Computed values

OH adsorbed on hydroxylated MgO(111), with 13.1 bridging OH per nm², coverage 1.09 per nm², intact / r2SCAN+rVV10 (remark: the gap nearly closes, so it's sensitive to the cell and method) / nonlocal correlation contribution to the adsorption energy (dispersion) -0.07 eV / adsorption-induced change in zero-point energy 0.07 eV / ω$_{max}$ of the adsorbate (harmonic) 3819 cm⁻¹
SiH3(NMe2) adsorbed on fluorinated rutile SnO2(110), with 4.7 terminal F and 4.7 bridging F per nm², coverage 0.78 per nm², intact / r2SCAN+rVV10 (remark: the gap nearly closes, so it's sensitive to the cell and method; at best metastable, as a reacted form is lower in r2SCAN+rVV10) / nonlocal correlation contribution to the adsorption energy (dispersion) -0.33 eV